Computed values

palladium/silicon (111) Schottky junction / r²SCAN / interface energy -4.49 J/m²
Mg1 Pd2 (space group I4/mmm), (103) face / r²SCAN / surface energy 1.3 J/m²
Fm-3m NaCl(100) on R-3m NaErS2(10-14), fit 3 / r2SCAN+rVV10 with HSE06 band edges (remark: 4f levels left out) / valence offset (film less substrate) -2.29 eV / conduction offset (film less substrate) 1.26 eV
rock-salt TiC / r²SCAN / shear modulus 193 GPa / Young's modulus 466 GPa [measured: shear modulus 183 GPa (polycrystal, 298 K), Young's modulus 448 GPa (298 K)]
tantalum pentoxide (100) covered by titanium nitride (001) / r2SCAN+rVV10 (remark: this method failed a lab check: a work of adhesion's change between two substrates) / work of separation 1.04 J/m² / work of adhesion (at most twice the metal's surface energy) 1.04 J/m² / contact angle 115 degrees
β-Zn$_{2}$V$_{2}$O$_{7}$ (space group C2/m) / GGA-PBEsol / energy of formation -2.1 eV per atom
β-Ga1.5Al0.5O3/β-Ga0.5Al1.5O3 heterostructure on β-Ga1.5Al0.5O3($\bar{2}$01) / a dielectric-dependent hybrid + spin-orbit coupling (remark: this method failed a lab check: barrier for holes) / hole barrier from the first layer into the second 0.351 eV
PbHg4CdZn3Sn3O16 (space group P2) / r²SCAN / density 8.42 g/cm³ / cohesive energy 3.53 eV/atom